Compound & Space group & System & Method & Result \\
\hline
Sc4Zn (1 0 1) surface & #139 & 12.7 Å slab & r²SCAN & density of states within about 0.2 eV of the Fermi level 1.385 states/eV per atom \\
HfPt3Pd4 & Immm & (100) surface, 9.8 Å film & BEEF-vdW & density of states within about 0.2 eV of the Fermi level 0.928 states/eV per atom \\
Pt8Al & #139 & - & HSE & density of states within about 0.2 eV of the Fermi level 0.688 states/eV per atom \\
La2Sc & R32 & (10-10) surface, 5.3 Å film & BEEF-vdW & density of states within about 0.2 eV of the Fermi level 1.809 states/eV per atom \\
Mg6AuBi2 & #189 & - & GGA-PBEsol & density of states within about 0.2 eV of the Fermi level 0.197 states/eV per atom \\
CrRu2 (1 0 0) surface & #62 & 5.1 Å slab & LDA & density of states within about 0.2 eV of the Fermi level 1.248 states/eV per atom \\
Co3AuSn2 & #164 & - & LDA & density of states within about 0.2 eV of the Fermi level 0.927 states/eV per atom; spin polarisation near the Fermi level -14.31 %; largest spin moment on one atom 0.535 μB \\
Co5Ga6 (0 0 1) surface & #71 & 6.0 Å slab & SOGGA & density of states within about 0.2 eV of the Fermi level 0.747 states/eV per atom \\